Calculated properties

* β-ZrF$_{4}$(100) slab with one ZrF$_{4}$ unit added, ligand transfer F* + HCl → Cl* + HF, which hands Cl to the added Zr atom (originally bonded to 6 F), 1.54 nm² surface cell: rev-vdW-DF2//r2SCAN+rVV10 (remark: not checked against measurements) binding energy of the reactant on the surface before reaction (negative if bound) -0.47 eV, reaction energy ΔE = E(separated products) − E(separated reactants) 0.38 eV, reaction energy before product desorption, relative to the separated reactants -0.57 eV, energy of the desorbed gaseous product relative to its adsorbed state 0.94 eV
* bare Ru(0001) surface, reaction MoO2Cl2 → MoOCl2* + O* (dissociative adsorption), 1.01 nm² surface cell: RPBE//r2SCAN+rVV10 (remark: not checked against measurements) pre-reaction adsorption energy, negative when bound -1.13 eV, reaction energy relative to the separated reactants, product at the best site found -1.23 eV
* otherwise hydrogen-covered (0001) face of 4H-SiC with bilayer steps, reaction C2H4(g) → C2H4* (addition to dangling bonds; one C atom bonds to each site) at an atom of a step's edge and a top atom bonded to it (bare C and bare Si), 2.62 nm² surface cell: HSE06-D3(BJ)//r2SCAN+rVV10 (remark: not checked against measurements) pre-reaction adsorption energy, negative when bound -0.74 eV, overall reaction energy, from the separated reactants to the product -2.73 eV
* β-Si$_{3}$N$_{4}$(0001) terminated with 6.0 NH$_{2}$/nm² and 6.0 NH/nm², etch step (*N)2Si(OH)2 + H2O(g) → (*N)Si(OH)3 + *NH (H2O breaking the Si-N back bond; once the site has reacted with 1 H2O; the site also has a dative bond to *NH2), 1.50 nm² surface cell: ωB97M-V//r2SCAN+rVV10 with a CCSD(T) cluster correction (remark: not checked against measurements) binding energy of the reactant on the surface before reaction (negative if bound) -0.55 eV
* clean Si0.25Ge0.75(001)-2×1, reaction PH3(g) → PH2* + H* (dissociative adsorption) at the two atoms of one dimer (bare Si and bare Si), 2.51 nm² cell: HSE06-D3(BJ)//r2SCAN+rVV10 (remark: not checked against measurements; one random arrangement of the alloy) pre-reaction adsorption energy, negative when bound -1.39 eV, overall reaction energy, from the separated reactants to the product -2.34 eV
* Cl-covered Si(001)-2×1, with one P atom just under the site, reaction GeH4(g) + Cl* → H* + GeH3Cl(g) (exchange with a surface group; the two bonds swap partners) at a surface Si atom, 2.36 nm² cell: RPBE//r2SCAN+rVV10 (remark: not checked against measurements) pre-reaction adsorption energy, negative when bound 0.08 eV, net reaction energy including product desorption, from separated reactants to separated products 0.02 eV, reaction energy ΔE, separated reactants → adsorbed products (before desorption) 1.13 eV
* 2×1-reconstructed Ge(001), otherwise Cl-terminated, reaction SiH2Cl2(g) → SiHCl2* + H* (dissociative adsorption) at the two atoms of one dimer (bare Ge and bare Ge), 2.56 nm² surface cell: r2SCAN+rVV10 (remark: not checked against measurements) pre-reaction adsorption energy, negative when bound -0.72 eV, overall reaction energy, from the separated reactants to the product -1.67 eV
* otherwise H-covered diamond(111), reaction C2H2(g) → C2H2* (addition to dangling bonds; one C atom bonds to the bare site) at a bare C atom, a neighbouring C bears H, 0.88 nm² cell: r2SCAN+rVV10 (remark: not checked against measurements) pre-reaction adsorption energy, negative when bound -0.22 eV, overall reaction energy, from the separated reactants to the product -1.03 eV
* 2×1-reconstructed Si(001), otherwise H-terminated, reaction H2S(g) → SH* + H* (dissociative adsorption) at the two atoms of one dimer (bare Si and bare Si), 2.36 nm² surface cell: RPBE//r2SCAN+rVV10 (remark: not checked against measurements) pre-reaction adsorption energy, negative when bound -0.30 eV, overall reaction energy, from the separated reactants to the product -2.18 eV
* a-SiO$_{2}$ (4.1 OH/nm²), etch step (*O)Si(OH)3 + H2O(g) → *OH + Si(OH)4(g) (H2O breaking the last Si-O back bond, with a neighbouring group of the surface as the proton's relay; once the site has reacted with 2 H2O), initial d(Si-O) = 1.62, 1.63, 1.63, 1.63 Å at the reacting Si, 1.63 Å bond broken, cell area 1.45 nm²: RPBE//r2SCAN+rVV10 (remark: not checked against measurements; one patch of a glass that a learned potential made; one site of one small amorphous model; the surface is metastable, as it has a lower form) initial-state adsorption energy E$_{ad}$ (negative for binding) -0.36 eV, reaction energy ΔE$_{r}$ (free reactants → free products) 0.09 eV, energy of the adsorbed products relative to the separated reactants -0.05 eV, energy required to desorb the volatile reaction product 0.14 eV
* F-terminated β-Ga$_{2}$O$_{3}$(010) (11.6 F/nm²), ligand transfer F* + Hacac → acac* + HF, which hands acac to a top Ga atom (originally bonded to 3 F and 2 O), 1.37 nm² surface cell: RPBE//r2SCAN+rVV10 (remark: not checked against measurements; the surface is metastable, as it has a lower form) binding energy of the reactant on the surface before reaction (negative if bound) -0.44 eV, reaction energy ΔE = E(separated products) − E(separated reactants) 0.10 eV, reaction energy before product desorption, relative to the separated reactants 0.06 eV, energy of the desorbed gaseous product relative to its adsorbed state 0.04 eV, ΔE (separated reactants → separated products, most stable surface structure found) -0.10 eV
* uncovered amorphous HfO$_{2}$ surface, ligand transfer O* + SOCl2 → O-SOCl* + Cl*, which hands Cl to a top Hf atom (originally bonded to 5 O), 1.19 nm² surface cell: r2SCAN+rVV10 (remark: not checked against measurements; one patch of a glass that a learned potential made) binding energy of the reactant on the surface before reaction (negative if bound) -1.11 eV, reaction energy ΔE$_{r}$ from the isolated reactants to the product -3.68 eV
* uncovered (10$\bar{1}$0) face of ZnO in the wurtzite structure, reaction HfCl4 → HfCl3* + Cl* (dissociative adsorption), 1.34 nm² surface cell: rev-vdW-DF2//r2SCAN+rVV10 (remark: not checked against measurements) pre-reaction adsorption energy, negative when bound -3.45 eV, overall reaction energy, from the separated reactants to the product -3.27 eV
* uncovered (110) surface of TiO$_{2}$ in the rutile structure, etch step CF3I(g) → CF3 (on 1 O and 1 Ti) + I (on 1 Ti) (CF3I breaking its C-I bond), 1.15 nm² surface cell: HSE06-D3(BJ)//r2SCAN+rVV10 (remark: not checked against measurements; sensitive to the slab's thickness) binding energy of the reactant on the surface before reaction (negative if bound) -0.74 eV, reaction energy ΔE$_{r}$ from the isolated reactants to the product -2.12 eV
* clean AlN (10$\bar{1}$0), reaction GaCl3(g) → GaCl2* + Cl* (dissociative adsorption; GaCl2 goes to the N atom and Cl to the Al atom) at two bonded surface atoms (bare Al and bare N), 1.23 nm² surface cell: RPBE//r2SCAN+rVV10 (remark: not checked against measurements) pre-reaction adsorption energy, negative when bound -2.44 eV, overall reaction energy, from the separated reactants to the product -2.64 eV
* clean GaP(001)-2×4 with mixed dimers, reaction PH3(g) → PH2* + H* (dissociative adsorption; PH2 goes to the Ga atom and H to the P atom) at the two atoms of one dimer (bare Ga and bare P), 2.36 nm² cell: ωB97M-V//r2SCAN+rVV10 (remark: not checked against measurements) pre-reaction adsorption energy, negative when bound -0.64 eV, overall reaction energy, from the separated reactants to the product -0.93 eV
* clean Si(001)-2×1, reaction C2H4(g) → C2H4* (addition to dangling bonds; one C atom bonds to each site) at the two atoms of one dimer (bare Ge and bare Ge), 2.36 nm² cell: RPBE//r2SCAN+rVV10 (remark: not checked against measurements) pre-reaction adsorption energy, negative when bound -0.16 eV, overall reaction energy, from the separated reactants to the product -0.62 eV
* bare Rh(111) surface, reaction MoF6 → MoF5* + F* (dissociative adsorption), 0.99 nm² surface cell: r2SCAN+rVV10 (remark: not checked against measurements; r2SCAN+rVV10's magnetism here may be an artefact) pre-reaction adsorption energy, negative when bound -1.58 eV, overall reaction energy, from the separated reactants to the product -1.29 eV, reaction energy relative to the separated reactants, product at the best site found -1.42 eV